First-principles data

indium zinc oxide (amorphous, 1 In per 2 Zn), Zn atom (bonded to 4 O at 1.91 to 2.22 Å), quenched structure 7, no defects by r2SCAN with semicore states (remark: such values missed their lab check; a learned potential made the glass) => C_Q(⁶⁷Zn) 24.3 MHz
corundum (Al₂O₃), Cuᵢ, total magnetization (μB): 1 for q = 0, 0 for q = -1, metastable minimum for q = -1 by DFT-HSE06 (remark: one charge is never the lowest (negative U)) => acceptor ionization energy (0/-) 7.32 eV, E_CBM - E(0/-) 0.79 eV
bare bixbyite In2O3(111), Cl atom (in Cl4Ta; bonded to Ta, and to In of the surface; Cl-Ta 2.55 Å, Cl-surface In 2.51 Å) of reacted TaCl5 (split into Cl4Ta (on In and O) and Cl (on In)), coverage 0.56 per nm² by HSE06 ΔSCF on r2SCAN+rVV10 geometries (remark: not checked against measurements; other products may be lower) => Cl 2p3/2 core-level shift vs. the mean of the 5 Cl atoms bonded to Ta in gas-phase TaCl₅ -1.90 eV
Ge (space group Fd3̄m), ordered alloy with Sn on 1 of 16 Ge sites, neutral Ge₁₅Sn supercell, space group F4̄3m by RPBE => average lattice parameter a referred to the host unit cell 5.880 Å
Al₂O₃ on (0001)-oriented Al₀.₂₅Ga₀.₇₅N, Al atom (bonded to 4 O at 1.75 to 1.78 Å; 2.2 Å from the defect's centre; 4.4 Å into the amorphous Al2O3 from the interface at the Ga face (0001) of Al0.25Ga0.75N) at interstitial H (charge +1; 4.9 Å into the amorphous Al2O3 from the interface at the N face (000-1) of Al0.25Ga0.75N) in a stack by PBEsol ΔSCF on HSE06 geometries (remark: atoms' shifts narrowly missed their lab check; one small model of the interface; the glass has partly ordered; the frozen core made Al's shifts 12% off in test molecules) => Al 2p BE shift vs. the same atom without the defect 1.12 eV, initial-state part of the defect-induced Al 2p BE shift (same atom, with vs. without the defect) 1.11 eV, screening part of the defect-induced Al 2p core-level shift (same atom, with vs. without the defect) 0.01 eV
MgO (space group Fm3̄m), vanadium replacing Mg, total magnetic moment 0 μB for q = +3 and 1 μB for q = +2 by DFT-HSE06 => total mass-weighted distortion ΔQ (+3/+2) 1.10 amu^½ Å, maximum atomic displacement between charge states +3 and +2 0.10 Å
α-cristobalite SiO₂(101) with a single-silanol density of 4.9 nm⁻², band of the Ru-C stretch of CH2 bonded to C and Ru (mixed with the skeletal bend at C bonded to three C and Ru; 2 modes per cell) at the reacting site after the step O-H* + Ru(EtCp)(dmpd) → O-Ru(dmpd)* + EtCpH (dmpd = 2,4-dimethylpentadienyl), cell area 1.6 nm² by r2SCAN+rVV10 (remark: such values missed their lab check in r2SCAN+rVV10; the product may have lower forms) => lowest harmonic frequency in the band 483 cm⁻¹, highest harmonic frequency in the band 488 cm⁻¹
one B atom on free-standing monolayer h-BN with a 21.8° tilt boundary of pentagons and heptagons, with B-B bonds, TS for traversing the defect, its two faces distinct once relaxed, one named upper by convention by HSE06-D3(BJ) on r2SCAN+rVV10 geometries (remark: bonds of the sheet break open; the top is no saddle, but the path's highest minimum; changing places with one of the sheet's atoms may be far easier) => net spin magnetisation 1 Bohr magnetons
OsAl (space group Pm-3m), free-standing 0.45 nm thick (100) film, 3 atomic layers, both faces Al-terminated, 300 K, current along [010], by projection on atomic spheres by DFT-r2SCAN (remark: the relaxation wasn't fully converged; magnetic here, unlike the bulk, perhaps spuriously) => fraction of the ballistic conductance carried by layer 1 from the top (Al) 12.7 %, fraction of the ballistic conductance carried by layer 2 from the top (Os) 74.6 %
F-Si(100) surface (2×1, 1 F on each dimer atom), etch step (*Si)2SiF2 + Cl2(g) → (*Si)SiClF2 + *SiCl (Cl2 breaking the Si-Si back bond; once the site has reacted with 1 F2), 1.18 nm² surface cell by r2SCAN+rVV10 (remark: the molecule's second half may instead land elsewhere or escape) => out-of-plane dipole change per cell with the reaction products still adsorbed (relative to the surface before reaction, positive outwards) -0.05 e Å
NbSi₂ (space group P6₂22), dissolved Mg, element-rich limits at μ_i = μ_i(pure element) or where a vacancy formation energy reaches zero, other compounds neglected by RPBE on r2SCAN geometries (remark: the same calculation in r2SCAN missed its lab check) => Nb-rich equilibrium activation enthalpy of diffusion via V_Si, with its most stable site as the zero of energy 2.24 eV, equilibrium activation energy for diffusion by the Si vacancy mechanism, relative to its most stable site (Si-rich limit) 3.21 eV
CH3 adsorbed on Al-terminated θ-CuAl2(001) precovered with 1.1 iPr-amd per nm², 1.83 nm² cell, iPr-amd: N,N'-diisopropylacetamidinate by r2SCAN+rVV10//rev-vdW-DF2 (remark: the same calculation in rev-vdW-DF2 missed its lab check on clean surfaces) => adsorption energy (negative values indicate binding) -2.14 eV
Ru (space group P6₃/mmc), ordered alloy with Os on 1 of 16 Ru sites, cell formula Ru₁₅Os, SG P6̄m2, charge 0, tensile axis [0001], other σ_ij = 0 by DFT-PBEsol (remark: not checked against measurements; earlier instabilities weren't tested; the pure host has one before its peak; too small to tell from the k-mesh's error) => change in ideal tensile strength relative to the pure host -1.5 %
O-site Cl in amorphous In-Ga mixed oxide ([In]:[Ga] = 1:2), at an O site with original bond lengths of 1.84 and 1.88 Å (Ga–O) and 2.17 Å (In–O) by HSE06 (relaxed in HSE06) (remark: a learned potential made the glass; not checked against measurements; one site in one model; may include the glass's own relaxation) => Fermi level, counted upwards from the conduction band minimum, at which the ion takes two electrons and parts into a neutral O vacancy and a distant ion (charge +1) 0.57 eV
cleavage of the Si–Si bond in the Si cluster model SiF₃-Si(OH)₃ by aqueous F⁻, 3 extra explicit H2O, [etchant] = 1 M, associative pathway by LC-ωPBE-D3(BJ)/SMD//B3LYP-D4 (remark: this method missed its lab check; the change with temperature is unreliable) => log10(k_Eyring/s⁻¹) per bond at 80 °C with 1 mol/L etchant -4.4
In-Ga-Zn oxide (amorphous, 3:1:1 metal atomic ratio), O atom (bonded to 3 In and 1 Zn; 2.64 Å from the defect) at an O vacancy (charge 0; the missing O was bonded to 2 In and 2 Zn; nearest metals Zn at 1.4 Å, Zn at 1.5 Å, In at 2.4 Å, In at 2.6 Å and Zn at 3.6 Å) by DFT-r2SCAN (remark: not checked against measurements; a learned potential made the glass; with the core hole its sign may differ) => initial-state contribution to the O 1s binding energy shift from the average over O atoms in the defect-free film 0.30 eV, ΔE_B(O 1s, initial state) with respect to the same site in the defect-free cell 0.22 eV
pristine m-HfO₂(1̄11) surface, band of the rock of CH3 bonded to Si (mixed with the antisymmetric Si-C stretch of CH3 bonded to Si; the 3rd highest in wavenumber of 3 such; 3 modes per cell) at the reacting site after the step SiMe3Cl → SiMe3* + Cl*, cell area 1.3 nm² by r2SCAN+rVV10 (remark: not checked against measurements; the product may have lower forms) => out-of-plane IR intensity per cell 0.9 km/mol
indium zinc oxide (amorphous, 1 In per 1 Zn), O atom (neighbours Zn at 1.94 Å (which has 4 O), In at 2.13 Å (5 O), In at 2.24 Å (5 O), In at 2.24 Å (6 O)), pristine, quenched model 6, 1 eV broadening, energies calibrated against the measured ZnO peak by r2SCAN with half a core hole (remark: such values missed their lab check; a learned potential made the glass) => onset energy of the oxygen K-edge NEXAFS spectrum at the 0.25 Mb level 531.44 eV, center of mass of the O K-edge XAS spectrum between 528 and 548 eV 538.34 eV, 1st peak energy in O K-XANES (of 4 peaks) 533.7 eV, O K-edge absorption peak energy (2nd of 4 peaks) 537.8 eV, oxygen K-edge NEXAFS peak position (3rd peak out of 4) 540.3 eV, oxygen K-edge absorption peak energy (4th of 4 peaks) 545.3 eV
titanium at the (001) twist boundary (Σ5) of fcc copper, sitting substitutionally on Cu positions, solute excess counted as 3.13 solute atoms per nm² by PBEsol + Landauer transport (remark: the same calculation in r2SCAN missed its lab check on pure metals' clean boundaries; what a magnetic solute adds depends strongly on the functional; the functionals differ on the solute's moment; may not be converged; its magnetic state is unsure) => spin-up areal resistance 1.42 fΩ m², spin-down specific resistance 1.42 fΩ m²
rutile SnO₂ (space group P4₂/mnm), nearest-neighbor N_O–Zn_Sn pair, charge +2, spin 1/2, about C1 symmetry, nucleus: Sn with 6 O at 1.99 to 2.26 Å, 3.17 Å from the atom with the most spin by r2SCAN on HSE06 geometries (remark: the isotropic part lacks core polarization) => isotropic component of the tin-119 hyperfine tensor -231 MHz, anisotropic ¹¹⁹Sn hyperfine coupling constant b (A∥ = a + 2b) -16.9 MHz
gallium zinc oxide (amorphous, 2 Ga per 1 Zn), Ga atom (bonded to 4 O; 3.88 Å from the defect) at an O vacancy holding two H (charge +2; as one H on metal and a hydroxyl; the missing O was bonded to 2 Ga and 1 Zn; nearest metals Zn at 1.7 Å, Ga at 1.8 Å, Ga at 3.1 Å, Ga at 3.3 Å and Ga at 3.3 Å) by LAK on r2SCAN geometries (remark: such values missed their lab check; a learned potential made the glass; includes a lasting rearrangement of the glass) => C_Q(⁷¹Ga) 12.8 MHz
reaction Pd(CO)₃(g) + e⁻ → Pd(CO)₂⁻(g) + CO⁺(g) + e⁻ by CCSD(T)//ωB97X-D3(BJ) (remark: not checked against measurements) => thermodynamic energy threshold E_thr at 0 K 14.21 eV
bilayer of ZrSSe (Se-Zr-S from the bottom) on SnS₂ in AbC AcB stacking, sites labeled bottom to top, uppercase for anions and lowercase for cations, strained to the same lattice parameter by HSE06-D3(BJ) on r2SCAN+rVV10 geometries (remark: not checked against measurements) => electrostatic potential jump from the vacuum below to the vacuum above 96.0 mV
In-Ga-Zn oxide (amorphous, 1:1:4 metal atomic ratio), Zn atom (bonded to 5 O; to 4 O without the defect; 2.53 Å from the defect) at interstitial H (charge +1; as a hydroxyl; nearest metals Zn at 2.4 Å, Zn at 2.4 Å, Zn at 2.5 Å, Zn at 2.7 Å and In at 2.7 Å) by HSE06 on r2SCAN geometries (remark: such values missed their lab check; a learned potential made the glass) => C_Q(⁶⁷Zn) 18.5 MHz